Relaxed structures from a DFT study of these cases:
- an O vacancy with 2 N in place of 2 O beside it near the interface of amorphous Al2O3 on amorphous InGaZnO4
- an O vacancy near the interface of amorphous Al2O3 on amorphous InGaZnO4

They can include metastable forms and reference structures, such as a clean host or a free molecule. Learned potentials proposed many of the starting structures, and made any amorphous part.

A periodic cell (Al52Ga20In20N2O155Zn20, charge +5, net moment 1 μB), relaxed in r2SCAN:
269
Lattice="11 0 0 0 11 0 0 0 25.6374" pbc="T T T"
Ga 8.306 3.728 0.305
O 7.548 9.484 0.26
O 0.294 9.923 0.259
In 2.575 3.889 0.496
Zn 6.936 0.271 0.65
O 5.651 7.167 0.594
Zn 3.569 0.537 0.693
Ga 5.782 5.303 0.989
In 9.409 9.109 1.019
In 3.559 7.468 1.062
O 5.925 3.235 1.158
O 8.987 5.278 1.17
In 10.955 6.147 1.189
O 1.411 7.71 1.153
O 3.905 5.272 1.455
O 9.088 2.61 1.59
O 3.331 9.832 1.632
O 3.123 2.185 1.726
Zn 10.982 2.914 1.656
O 0.455 0.996 1.77
Zn 1.456 9.63 1.85
O 5.821 0.324 2.347
O 0.952 4.46 2.258
O 9.67 7.575 2.502
O 8.828 10.581 2.495
Ga 5.742 2.146 2.561
O 6.395 5.529 2.814
Zn 8.473 5.863 2.978
Ga 10.384 0.332 3.078
O 4.237 7.62 3.074
Zn 8.759 2.906 3.427
Zn 4.553 4.819 3.368
In 4.324 9.805 3.438
Ga 2.829 2.072 3.518
O 0.451 9.784 3.546
O 0.991 6.749 3.777
O 7.109 2.103 3.88
O 4.579 2.846 3.87
Ga 1.321 4.913 4.031
Ga 10.697 8.047 3.961
In 7.335 10.905 4.046
In 6.068 7.215 4.189
Zn 2.785 7.224 4.278
O 6.112 9.273 4.261
O 3.09 0.421 4.356
O 9.47 4.417 4.357
O 10.048 1.488 4.476
O 1.658 3.008 4.561
O 3.155 5.287 4.616
O 8.05 6.866 4.846
Zn 1.619 10.188 5.115
O 3.039 8.881 5.205
Ga 5.824 2.583 5.375
Zn 10.805 3.2 5.426
O 6.39 4.291 5.54
O 8.513 10.198 5.638
O 6.025 0.761 5.763
O 10.603 8.238 5.764
O 0.805 4.932 5.964
In 8.345 5.064 5.988
Zn 4.005 0.581 6.085
O 5.347 6.948 6.121
In 9.838 0.584 6.433
In 2.743 4.141 6.432
In 8.612 8.254 6.516
O 4.216 2.553 6.594
Zn 0.304 6.633 6.702
O 0.762 10.787 6.728
In 3.878 8.055 7.004
O 9.957 2.675 7.137
Zn 5.677 5.288 7.086
O 9.429 6.348 7.341
O 4.367 10.193 7.365
O 1.725 7.709 7.63
In 6.504 10.757 7.587
O 3.872 5.387 7.836
O 7.405 4.578 7.923
O 7.124 8.776 7.885
Ga 0.839 9.353 7.878
O 8.431 0.592 8.035
O 2.15 2.996 8.07
Ga 4.048 2.365 8.516
In 8.007 2.655 8.512
O 5.973 1.841 8.577
O 10.119 9.228 8.62
In 0.301 3.127 8.867
Zn 8.648 5.637 9.025
O 4.216 8.162 9.133
Ga 3.965 10.096 9.239
O 3.478 0.888 9.444
O 1.968 9.71 9.364
O 9.494 3.921 9.703
Ga 4.117 5.348 9.656
Zn 2.231 7.724 9.709
In 6.406 8.07 9.752
O 10.935 1.312 9.855
O 5.776 10.252 9.943
In 9.375 10.975 9.853
O 5.822 5.964 10.019
Zn 1.655 0.485 10.076
O 4.109 3.52 10.066
O 8.351 7.17 10.117
Ga 9.917 8.083 10.113
O 0.413 7.051 10.303
Zn 6.122 1.212 10.427
O 8.082 1.544 10.487
O 1.251 3.832 10.834
O 3.102 6.305 10.954
Ga 2.831 2.945 11.316
O 9.909 9.542 11.306
In 9.355 2.83 11.534
Zn 6.492 5.093 11.53
In 0.778 5.633 11.686
O 2.149 1.302 11.767
O 5.931 8.278 11.909
O 3.448 9.23 11.873
O 5.318 1.206 12.129
Ga 4.285 7.402 12.052
Zn 5.148 10.26 12.165
O 7.578 3.834 12.409
O 10.049 1.319 12.848
O 10.093 4.594 12.793
O 3.677 3.444 12.909
O 5.379 5.832 12.946
Ga 0.924 1.159 13.082
Ga 9.932 8.987 13.08
O 8.548 7.824 13.188
O 0.639 8.097 13.348
Ga 2.328 9.09 13.327
Ga 4.973 2.287 13.493
Zn 3.425 5.218 13.548
Ga 6.915 8.448 13.545
O 3.255 7.249 13.593
Al 8.512 4.536 13.706
O 1.245 5.387 13.751
O 6.39 10.174 13.828
O 1.452 10.657 13.965
O 0.998 2.536 14.266
Al 0.102 4.03 14.277
O 9.664 10.009 14.598
O 7.721 5.733 14.715
Al 5.901 5.904 14.653
Al 0.81 6.899 14.692
In 9.403 1.079 14.887
O 9.337 3.438 14.855
N 5.934 3.753 14.918
O 5.863 7.667 15.046
O 4.952 1.227 15.059
O 3.161 9.223 15.077
O 4.267 5.708 15.429
Al 3.724 7.543 15.43
Al 6.148 10.894 15.4
O 10.288 7.18 15.538
Al 2.007 10.392 15.722
O 2.993 3.422 15.827
O 2.077 6.75 15.864
O 7.681 0.567 16.026
Al 9.936 8.939 16.005
Al 1.299 2.543 16.118
N 5.978 3.607 16.078
O 0.491 4.237 16.065
Al 8.65 6.556 16.072
O 2.36 1.068 16.181
Al 2.716 5.093 16.235
Al 3.919 2.011 16.257
O 8.272 8.31 16.334
O 0.536 9.636 16.419
O 10.582 1.822 16.52
O 5.57 9.751 16.632
Al 9.77 3.517 16.742
Al 6.546 8.177 16.836
O 9.001 5.124 17.039
O 6.843 6.316 17.239
O 8.016 2.868 17.298
O 4.037 7.706 17.306
Al 7.345 4.508 17.517
O 2.766 10.21 17.643
Al 7.81 1.173 17.743
Al 4.287 9.378 17.827
O 4.23 1.788 17.933
O 2.587 5.198 17.957
O 1.537 2.574 18.052
Al 1.007 9.555 18.153
Al 2.569 1.015 18.372
Al 2.812 6.902 18.395
O 10.287 3.486 18.532
O 6.443 0.481 18.607
O 1.425 7.924 18.583
O 6.708 8.474 18.623
O 10.251 9.085 18.619
O 9.287 0.772 18.672
Al 10.842 1.778 18.703
Al 1.18 4.301 18.724
O 0.896 0.222 18.837
O 0.127 5.719 18.889
Al 7.232 6.791 19.109
O 7.492 4.75 19.265
Al 9.47 5.029 19.28
O 8.97 6.82 19.292
Al 10.722 7.413 19.298
Al 5.122 1.464 19.51
O 4.556 9.355 19.614
Al 9.472 10.292 19.658
Al 6.381 9.935 19.793
O 3.325 0.869 20.007
O 3.491 6.742 20.005
O 5.97 6.371 20.293
O 6.005 2.786 20.425
O 1.892 4.236 20.395
O 0.46 1.926 20.461
O 7.99 10.142 20.488
Al 0.966 0.206 20.779
Al 6.166 4.612 20.767
Al 4.881 7.738 20.763
O 2.014 9.739 20.818
O 5.601 0.329 20.889
O 9.796 4.701 20.983
O 0.109 7.449 21.025
Al 3.74 10.37 21.023
Al 2.974 5.47 21.11
O 10.412 10.429 21.106
O 6.233 8.75 21.431
Al 1.305 2.994 21.532
O 4.406 4.554 21.634
Al 6.62 1.652 21.819
Al 1.647 8.177 21.784
Al 0.083 5.778 21.871
O 3.642 8.372 21.983
Al 7.605 9.611 22.136
O 1.865 6.312 22.194
O 8.281 2.348 22.258
O 7.202 4.862 22.272
Al 8.875 4.192 22.418
O 2.7 2.469 22.544
O 1.014 0.479 22.564
O 0.474 4.006 22.679
O 3.873 10.943 22.786
Al 4.162 3.37 22.928
Al 10.601 10.251 22.899
O 7.013 0.102 23.012
O 9.07 9.082 23.006
O 5.619 2.384 23.127
O 9.798 5.929 23.134
Al 2.487 0.866 23.339
O 0.772 8.872 23.285
O 5.035 6.487 23.492
Al 4.151 7.955 23.616
Al 6.583 5.791 23.655
Al 5.367 10.856 23.745
Al 9.287 7.465 23.776
Al 8.721 1.713 23.871
O 10.02 0.539 24.219
O 9.335 3.536 24.229
O 7.582 7.179 24.2
O 5.367 9.149 24.248
Al 0.112 3.964 24.366
O 4.094 3.507 24.706
O 2.838 8.035 24.767
O 2.167 0.558 25.002
Al 5.739 2.643 25.007
Al 1.052 8.396 25.015
O 6.72 4.629 25.05
O 5.203 0.827 25.243
O 7.514 1.955 25.17
O 10.282 7.664 25.243
Al 6.552 8.238 25.192
O 1.028 5.159 25.272
O 0.625 2.607 25.383
Al 0.461 0.76 25.525

A periodic cell (Al52Ga20In20N2O155Zn20, charge +3, net moment 1 μB), relaxed in r2SCAN:
269
Lattice="11 0 0 0 11 0 0 0 25.6374" pbc="T T T"
O 7.566 9.473 0.245
O 0.289 9.916 0.242
Ga 8.3 3.742 0.301
In 2.586 3.911 0.507
Zn 6.929 0.253 0.614
Zn 3.546 0.556 0.658
O 5.705 7.18 0.657
Ga 5.719 5.293 1.039
In 3.572 7.456 1.047
In 9.421 9.088 1.021
O 1.41 7.712 1.134
O 5.893 3.216 1.174
O 9.013 5.277 1.164
In 10.978 6.134 1.162
O 3.868 5.333 1.366
O 9.078 2.613 1.581
Zn 10.984 2.895 1.635
O 3.343 9.856 1.609
O 0.445 0.977 1.75
O 3.109 2.176 1.719
Zn 1.475 9.629 1.819
O 0.966 4.438 2.239
O 5.88 0.3 2.343
O 9.725 7.549 2.506
O 8.87 10.548 2.51
Ga 5.795 2.114 2.57
O 6.439 5.527 2.834
Zn 8.52 5.848 2.977
O 4.3 7.671 3.048
Ga 10.427 0.297 3.095
Zn 8.813 2.864 3.431
In 4.352 9.825 3.407
Ga 2.871 2.053 3.513
O 0.507 9.759 3.537
O 1.108 6.721 3.747
O 7.154 2.079 3.91
O 4.632 2.741 3.903
Zn 4.963 4.733 3.87
Ga 10.794 8.001 3.942
Ga 1.439 4.884 3.993
In 7.408 10.893 4.08
In 6.128 7.295 4.159
Zn 2.91 7.171 4.277
O 6.123 9.325 4.304
O 3.119 0.399 4.361
O 9.463 4.409 4.353
O 10.097 1.483 4.47
O 1.699 2.996 4.542
O 3.26 5.231 4.629
O 8.075 6.877 4.845
Zn 1.658 10.13 5.127
O 3.084 8.845 5.202
Ga 5.872 2.501 5.433
Zn 10.847 3.217 5.42
O 6.31 4.285 5.468
O 8.658 10.174 5.601
O 10.676 8.177 5.739
O 6.11 0.71 5.826
O 0.872 4.924 5.93
In 8.351 5.077 5.967
O 5.321 6.898 6.05
Zn 4.038 0.545 6.09
In 9.903 0.592 6.468
In 2.781 4.114 6.463
O 4.273 2.512 6.606
In 8.71 8.263 6.55
Zn 0.361 6.6 6.714
O 0.809 10.741 6.729
In 3.919 8.048 7.012
O 9.999 2.673 7.117
Zn 5.705 5.304 7.11
O 9.474 6.317 7.33
O 4.366 10.177 7.373
O 1.768 7.685 7.644
In 6.523 10.728 7.687
O 7.427 4.547 7.837
O 7.142 8.714 7.841
O 3.909 5.367 7.857
Ga 0.882 9.334 7.914
O 8.472 0.564 8.05
O 2.186 2.896 8.026
Ga 4.09 2.334 8.538
In 8.04 2.629 8.54
O 6.018 1.844 8.618
O 10.148 9.178 8.614
In 0.347 3.093 8.89
Zn 8.674 5.603 9.009
O 4.279 8.155 9.131
Ga 4.014 10.067 9.265
O 2.017 9.668 9.386
O 3.551 0.858 9.502
O 0.009 1.204 9.688
O 9.487 3.875 9.676
Ga 4.189 5.33 9.688
Zn 2.263 7.672 9.72
In 6.456 8.071 9.777
O 5.884 10.266 9.823
In 9.4 10.971 9.897
O 5.917 5.94 9.981
Zn 1.712 0.445 10.099
O 4.182 3.498 10.056
O 8.393 7.144 10.103
Ga 9.959 8.062 10.141
O 0.447 7.023 10.325
Zn 6.121 1.193 10.504
O 8.101 1.531 10.515
O 1.421 3.9 10.641
O 3.185 6.333 10.934
Ga 2.893 2.946 11.32
O 9.925 9.528 11.315
In 9.258 2.867 11.629
Zn 6.555 5.212 11.597
O 2.087 1.354 11.748
In 0.722 5.529 11.669
O 5.91 8.346 11.896
O 3.441 9.308 11.901
Ga 4.293 7.443 12.076
O 5.301 1.293 12.203
O 7.54 3.842 12.43
Zn 5.003 10.386 12.408
O 10.257 4.375 12.628
O 10.008 1.247 12.851
O 3.666 3.489 12.898
O 5.364 5.913 12.952
Ga 0.888 1.184 13.088
Ga 9.881 9.025 13.127
O 8.476 7.9 13.173
Ga 2.281 9.103 13.338
O 0.583 8.152 13.368
Zn 3.37 5.246 13.527
Ga 5.099 2.471 13.587
O 3.191 7.285 13.563
Ga 6.833 8.444 13.587
O 1.167 5.434 13.779
O 6.303 10.179 13.899
O 1.455 10.695 13.96
Al 7.849 4.17 14.126
Al 0.004 4.032 14.239
O 0.93 2.54 14.286
Al 5.812 5.829 14.714
Al 0.737 6.945 14.694
O 9.641 10.005 14.671
N 6.105 3.755 14.751
O 7.666 5.797 14.757
In 9.413 1.058 14.925
O 9.268 3.406 14.856
O 4.922 1.306 15.131
O 5.775 7.649 15.066
O 3.164 9.254 15.062
O 4.136 5.722 15.398
Al 3.686 7.559 15.421
Al 6.073 10.961 15.452
O 10.246 7.209 15.585
Al 2.023 10.443 15.713
O 2.944 3.455 15.827
O 2.004 6.83 15.87
O 7.655 0.569 16.04
O 0.457 4.262 16.045
Al 1.328 2.545 16.106
N 5.857 3.706 16.133
Al 8.609 6.575 16.072
Al 9.915 8.954 16.109
Al 2.535 5.12 16.183
O 2.274 1.063 16.297
Al 4.34 2.51 16.333
O 8.224 8.329 16.345
O 0.561 9.629 16.393
O 10.558 1.846 16.553
O 5.547 9.764 16.655
Al 9.731 3.522 16.764
Al 6.504 8.183 16.831
O 8.927 5.123 17.042
O 8.015 2.864 17.326
O 6.787 6.363 17.263
O 4.007 7.706 17.305
Al 7.206 4.479 17.43
Al 7.794 1.183 17.741
O 2.775 10.19 17.657
Al 4.279 9.367 17.836
O 2.506 5.222 17.922
O 4.251 1.942 17.956
O 1.505 2.619 18.063
Al 1.028 9.572 18.112
Al 2.588 1.067 18.201
Al 2.767 6.909 18.362
O 10.262 3.502 18.54
O 10.2 9.087 18.51
O 6.418 0.502 18.613
O 1.391 7.944 18.602
O 6.662 8.496 18.634
O 9.269 0.77 18.664
Al 10.839 1.781 18.652
Al 1.121 4.315 18.707
O 0.882 0.221 18.809
O 0.068 5.738 18.861
Al 7.179 6.789 19.075
O 7.41 4.762 19.218
Al 9.395 5.042 19.219
O 8.918 6.841 19.283
Al 10.679 7.426 19.265
Al 5.1 1.511 19.495
O 4.536 9.364 19.632
Al 9.457 10.285 19.613
Al 6.363 9.955 19.78
O 3.31 0.895 19.921
O 3.466 6.74 19.969
O 5.951 6.398 20.318
O 0.426 1.919 20.439
O 5.99 2.806 20.445
O 1.846 4.255 20.383
O 7.981 10.145 20.474
Al 0.963 0.205 20.716
Al 4.847 7.762 20.74
Al 6.158 4.633 20.75
O 2.04 9.754 20.828
O 5.569 0.357 20.882
O 9.739 4.728 20.941
O 0.085 7.47 20.995
Al 3.738 10.454 20.96
Al 2.944 5.479 21.083
O 10.424 10.383 21.051
O 6.195 8.778 21.448
Al 1.274 2.988 21.497
O 4.376 4.575 21.637
Al 6.601 1.668 21.814
Al 0.042 5.785 21.813
Al 1.648 8.172 21.761
O 3.61 8.273 21.999
Al 7.59 9.614 22.119
O 1.813 6.293 22.169
O 8.27 2.349 22.253
O 7.184 4.859 22.28
Al 8.869 4.196 22.395
O 0.99 0.479 22.524
O 2.678 2.471 22.518
O 0.4 3.97 22.643
O 3.856 10.934 22.759
Al 4.142 3.374 22.919
Al 10.597 10.244 22.851
O 6.996 0.103 23
O 9.059 9.082 22.982
O 5.607 2.396 23.126
O 9.786 5.931 23.107
Al 2.462 0.859 23.302
O 0.762 8.868 23.265
O 5.025 6.45 23.611
Al 4.147 7.924 23.622
Al 6.582 5.768 23.685
Al 5.349 10.834 23.722
Al 9.282 7.465 23.755
Al 8.708 1.716 23.864
O 10.006 0.532 24.194
O 9.312 3.54 24.23
O 7.585 7.167 24.195
O 5.363 9.132 24.248
Al 0.098 3.945 24.342
O 4.07 3.472 24.7
O 2.833 8.052 24.765
O 2.146 0.549 24.966
Al 5.723 2.636 25.006
Al 1.048 8.398 24.995
O 6.712 4.616 25.089
O 5.193 0.809 25.224
O 7.5 1.944 25.167
O 1.019 5.138 25.241
O 10.279 7.658 25.224
Al 6.555 8.22 25.194
O 0.597 2.588 25.364
Al 0.443 0.749 25.5

A periodic cell (Al52Ga20In20N2O155Zn20, charge +5, net moment 1 μB), relaxed in r2SCAN:
269
Lattice="11 0 0 0 11 0 0 0 25.6374" pbc="T T T"
Ga 8.284 3.738 0.312
O 7.542 9.514 0.255
O 0.277 9.943 0.259
In 2.561 3.904 0.514
Zn 6.913 0.296 0.637
O 5.618 7.184 0.552
Zn 3.554 0.55 0.689
Ga 5.764 5.325 0.982
In 9.398 9.12 1.026
O 5.921 3.256 1.146
In 3.537 7.487 1.064
O 1.395 7.731 1.145
O 8.976 5.284 1.162
In 10.948 6.161 1.201
O 3.892 5.291 1.449
O 9.076 2.609 1.581
O 3.327 9.844 1.622
O 3.114 2.193 1.724
Zn 10.968 2.924 1.67
O 0.449 1.006 1.773
Zn 1.452 9.647 1.848
O 5.813 0.346 2.325
O 0.949 4.465 2.26
O 9.669 7.577 2.49
O 8.838 10.567 2.519
Ga 5.732 2.166 2.55
O 6.383 5.544 2.792
Zn 8.467 5.858 2.977
Ga 10.395 0.329 3.087
O 4.224 7.63 3.066
Zn 8.765 2.901 3.427
Zn 4.545 4.834 3.368
In 4.313 9.813 3.439
Ga 2.823 2.074 3.52
O 0.461 9.786 3.548
O 0.992 6.754 3.764
O 7.103 2.123 3.86
O 4.568 2.86 3.859
Ga 10.701 8.047 3.949
Ga 1.311 4.917 4.04
In 7.327 10.927 4.024
In 6.064 7.222 4.171
O 6.124 9.278 4.211
O 9.489 4.41 4.347
Zn 2.786 7.225 4.288
O 3.082 0.423 4.357
O 10.026 1.465 4.486
O 1.649 3.009 4.562
O 3.148 5.29 4.616
O 8.048 6.842 4.819
Zn 1.615 10.181 5.137
O 3.044 8.885 5.21
Ga 5.814 2.6 5.36
Zn 10.81 3.188 5.426
O 6.389 4.304 5.521
O 5.997 0.771 5.711
O 10.577 8.259 5.746
O 8.385 10.228 5.735
O 0.808 4.945 5.972
In 8.355 5.042 5.984
Zn 4.006 0.577 6.09
O 5.36 6.974 6.106
In 9.833 0.562 6.449
In 2.736 4.14 6.442
In 8.591 8.213 6.479
O 4.223 2.56 6.593
Zn 0.312 6.659 6.713
O 0.764 10.79 6.75
In 3.865 8.036 7.009
O 9.98 2.65 7.13
Zn 5.686 5.314 7.063
O 9.436 6.344 7.327
O 4.422 10.191 7.365
In 6.606 10.715 7.455
O 1.714 7.741 7.652
O 3.859 5.441 7.799
O 7.392 4.591 7.925
O 7.136 8.734 7.872
Ga 0.857 9.387 7.939
O 8.469 0.597 8.089
O 2.179 2.986 8.103
Ga 4.088 2.351 8.512
In 7.985 2.656 8.527
O 5.982 1.798 8.575
O 10.155 9.268 8.708
In 0.298 3.09 8.833
Zn 8.679 5.635 9.016
O 4.204 8.138 9.136
Ga 4.016 10.091 9.218
O 2.014 9.752 9.402
O 3.532 0.893 9.501
Ga 4.115 5.392 9.61
O 9.51 3.908 9.66
In 6.437 8.039 9.733
Zn 2.26 7.766 9.757
In 9.416 10.992 9.926
O 0.019 1.333 10.035
O 4.125 3.559 10.028
O 5.804 5.983 10.03
O 5.795 10.161 9.99
O 8.38 7.154 10.141
Zn 1.749 0.52 10.153
Ga 9.934 8.09 10.164
Zn 6.148 1.149 10.416
O 0.465 7.106 10.361
O 8.096 1.55 10.53
O 1.179 3.828 10.857
O 3.109 6.247 10.997
Ga 2.8 3.091 11.24
O 9.892 9.52 11.403
In 9.424 2.857 11.503
Zn 6.493 5.079 11.501
In 0.854 5.68 11.727
O 3.468 9.117 11.893
O 2.377 1.345 11.983
O 5.985 8.15 11.959
Zn 5.259 10.081 12.048
O 5.319 1.004 12.104
Ga 4.314 7.306 12.093
O 7.734 3.967 12.302
O 10.191 4.675 12.816
O 10.053 1.318 12.867
O 3.657 3.393 12.875
O 5.407 5.718 13.01
Ga 0.895 1.144 13.11
Ga 4.07 1.627 13.175
Ga 9.963 8.95 13.162
O 8.607 7.741 13.338
O 0.693 8.078 13.424
Ga 2.378 9.034 13.36
Al 8.596 4.632 13.647
Zn 3.474 5.117 13.629
Ga 6.96 8.397 13.584
O 3.334 7.183 13.671
O 1.334 5.372 13.809
O 6.425 10.11 13.83
O 1.549 10.667 13.966
O 0.995 2.527 14.292
N 6.688 2.655 14.292
Al 0.137 4.05 14.285
Al 5.916 5.897 14.697
O 9.678 10.002 14.673
N 6.171 3.49 14.776
O 9.35 3.498 14.828
O 7.7 5.677 14.763
Al 0.885 6.873 14.761
O 4.688 1.085 14.941
In 9.327 1.08 14.877
O 5.866 7.642 15.098
O 3.18 9.193 15.115
Al 6.068 10.873 15.346
O 4.369 5.615 15.525
Al 3.79 7.524 15.475
O 10.355 7.187 15.594
Al 2.023 10.372 15.742
O 2.957 3.412 15.82
O 2.16 6.712 15.929
O 7.574 0.616 16.002
Al 8.718 6.562 16.014
Al 1.224 2.562 16.147
O 0.448 4.248 16.087
Al 9.955 8.942 16.103
O 2.252 1.067 16.247
Al 3.824 1.962 16.204
Al 2.822 5.073 16.302
O 8.277 8.262 16.362
O 0.573 9.623 16.437
O 10.493 1.855 16.523
O 5.571 9.743 16.631
Al 9.742 3.576 16.71
Al 6.548 8.161 16.875
O 8.999 5.18 17.057
O 7.754 2.961 17.229
O 6.758 6.289 17.347
O 4.069 7.711 17.347
Al 7.712 1.241 17.716
Al 7.401 4.617 17.652
O 2.775 10.221 17.659
Al 4.3 9.395 17.843
O 4.214 1.826 17.874
O 2.636 5.194 18.013
O 1.48 2.62 18.064
Al 1.024 9.572 18.175
Al 2.533 1.044 18.349
Al 2.826 6.918 18.421
O 10.151 3.485 18.522
O 6.386 0.499 18.6
O 9.21 0.803 18.632
O 1.421 7.927 18.586
O 6.73 8.509 18.646
O 10.231 9.1 18.571
Al 10.771 1.812 18.699
O 0.859 0.256 18.816
Al 1.217 4.327 18.754
O 0.132 5.708 18.896
Al 7.242 6.845 19.183
Al 9.488 5.036 19.348
O 8.986 6.84 19.336
Al 10.73 7.419 19.301
O 7.551 4.776 19.379
Al 5.09 1.498 19.495
O 4.551 9.374 19.626
Al 9.437 10.318 19.62
Al 6.359 9.971 19.807
O 3.315 0.905 19.969
O 3.481 6.769 20.042
O 5.961 6.394 20.323
O 0.424 1.962 20.45
O 5.984 2.816 20.41
O 1.892 4.257 20.426
O 7.972 10.187 20.488
Al 0.934 0.237 20.758
Al 6.157 4.633 20.802
Al 4.873 7.757 20.808
O 1.992 9.775 20.781
O 5.574 0.364 20.888
O 9.839 4.702 21.029
O 0.125 7.461 21.023
Al 3.721 10.402 21.013
Al 2.971 5.493 21.148
O 10.391 10.442 21.07
O 6.23 8.78 21.435
Al 1.277 3.01 21.547
O 4.399 4.565 21.65
Al 6.606 1.679 21.81
Al 1.646 8.212 21.785
Al 0.098 5.802 21.916
O 3.618 8.436 21.986
Al 7.598 9.645 22.137
O 1.87 6.349 22.227
O 8.264 2.377 22.251
O 7.197 4.891 22.29
Al 8.865 4.223 22.443
O 0.991 0.507 22.538
O 2.684 2.473 22.532
O 0.504 4.039 22.715
O 3.852 10.973 22.774
Al 4.139 3.373 22.932
Al 10.583 10.276 22.881
O 7.002 0.132 23.005
O 9.063 9.106 22.992
O 5.602 2.398 23.119
O 9.783 5.961 23.141
Al 2.46 0.879 23.333
O 0.764 8.909 23.275
O 5.028 6.55 23.409
Al 4.133 8.003 23.619
Al 6.56 5.832 23.657
Al 5.349 10.897 23.732
Al 9.268 7.494 23.782
Al 8.707 1.735 23.862
O 10.007 0.56 24.201
O 9.327 3.556 24.224
O 7.562 7.217 24.197
O 5.353 9.191 24.244
Al 0.103 3.976 24.39
O 4.073 3.527 24.703
O 2.82 8.061 24.762
O 2.146 0.567 24.993
Al 5.721 2.67 25.002
O 6.693 4.659 25.038
Al 1.034 8.422 25.013
O 5.183 0.857 25.232
O 7.498 1.982 25.157
O 10.27 7.689 25.237
Al 6.536 8.278 25.192
O 1.015 5.176 25.285
O 0.611 2.616 25.393
Al 0.445 0.774 25.532
